r²SCAN+rVV10 predicts that monoclinic Lu1 S6 Y3 (space group P21/m, no. 11) has a shear modulus of 44 GPa and a tensile modulus of 112 GPa.
derived from HSE06, and from the study of doping limits (r²SCAN, against HSE06's band edges) gives tetragonal ordered Mg0.5Zn0.5Ga2Te4 (space group P-4, no. 81) an energy difference between the n-type and p-type doping limits of 0.74 eV.